According to PBEsol, orthorhombic FeNiPdPt (#47) (+1% [010] uniaxial strain) has a calculated band gap of 0.00 eV. At the r²SCAN level, La2Ag4TlCd (P4/mmm) shows a calculated band gap of 0.00 eV. According to GW (G₀W₀@PBE), cubic BaF₂ has a calculated band gap of 9.46 eV. As measured, it has a band gap of 10.6 eV. At the r2SCAN+rVV10 level, trigonal C₄Hf₃Ti₃ (#156) shows a calculated band gap of 0.00 eV. At the HSE06@PBE level, W2SSe3 (P3m1) shows a calculated band gap of 1.38 eV. According to LAK, monoclinic Au₂GeO₂ (#15) has a calculated band gap of 1.24 eV. According to PBE0@PBE, hexagonal Ge₃N₈Si₃ (#174) (+3% biaxial strain parallel to (0001)) has a calculated band gap of 4.69 eV. At the HSE06@PBE level, rhombohedral In₂SSe (#160) shows a calculated band gap of 1.20 eV. According to PBE, Pd2InAl3 (Fmm2) has a calculated band gap of 0.00 eV. According to HSE06, tetragonal O₃PbV (#99) has a calculated band gap of 2.44 eV. At the LDA level, trigonal CGe₅Pb₂Si₄ (#156) (under an applied pressure of 6 GPa) shows a calculated band gap of 0.00 eV. According to LDA, orthorhombic HO₂Sc (#36) (under an applied pressure of 6 GPa) has a calculated band gap of 4.42 eV. According to LDA, SnPdSe4 (P2/m) has a calculated band gap of 0.00 eV. At the PBE level, trigonal Al₆As₅Sb (#156) shows a calculated band gap of 0.53 eV. According to PBEsol+D3(BJ), Ca3Hg3As2P (P-6) has a calculated band gap of 0.00 eV. According to SCAN, monoclinic O₁₀SbTa₃ (#6) has a calculated band gap of 1.43 eV.